Calculated properties

HfRuTaO₇ in P2₁/c by r2SCAN+rVV10 → density 8.11 g/cm³, energy above competing phases 84 meV/atom, cohesive energy 6.71 eV/atom
InAl₃N₄ in Pc by DFT-r2SCAN → density 4.53 g/cm³, energy above competing phases 40 meV/atom, cohesive energy 5.25 eV/atom
CuPI₅ in P1 by r2SCAN+rVV10 → density 4.90 g/cm³, energy above competing phases 57 meV/atom, cohesive energy 2.19 eV/atom, states at Fermi level 0.51 per eV per atom
TiW₂O₇ in P1̄ by r2SCAN+U+rVV10 → density 7.84 g/cm³, energy above competing phases 25 meV/atom
FeBe₃ in Pm3̄m, spin polarization neglected by DFT-r2SCAN → density 4.18 g/cm³, cohesive energy 4.02 eV/atom, states at Fermi level 0.831 per eV per atom
SrV₃NSe₄ in Pmma by DFT-r2SCAN → density 5.18 g/cm³, energy above competing phases 87 meV/atom, cohesive energy 4.71 eV/atom
Fe₆O₈(OH)₂·H₂O in C2 by r2SCAN+U+rVV10 → density 4.51 g/cm³, energy above competing phases 48 meV/atom
ZnPdV₂O₆ in Cm by r2SCAN+U → density 5.32 g/cm³, energy above competing phases 45 meV/atom, states at Fermi level 0.12 per eV per atom
CaCr₆Sn in P2₁/m by DFT-r2SCAN → density 5.66 g/cm³, energy above competing phases 229 meV/atom, cohesive energy 3.24 eV/atom, states at Fermi level 0.17 per eV per atom
YAu3O6 in P-1 by DFT-r2SCAN → density 9.55 g/cm³, cohesive energy 4.26 eV/atom
Ge3Se7 in C2 by r2SCAN+rVV10 → density 4.59 g/cm³, energy above competing phases 10 meV/atom, cohesive energy 3.37 eV/atom; vs lab value: Ge0.30Se0.70 (alloy, amorphous): density = 4.34 g/cm³
ZrTiCr₂As₂ in Pmc2₁ by DFT-r2SCAN → density 6.81 g/cm³, energy above competing phases 82 meV/atom, cohesive energy 4.56 eV/atom, states at Fermi level 0.27 per eV per atom